| Compound | Symmetry | Case | Theory | min. optical phonon freq. at Γ (imag. as negative) [cm⁻¹] |
|---|---|---|---|---|
| Hf<sub>2</sub>TiS<sub>2</sub>Se<sub>4</sub> | P3m1 | -4.5% biaxial strain in the (0001) plane, other dimensions held | r2SCAN+D3(BJ) | 23.57 |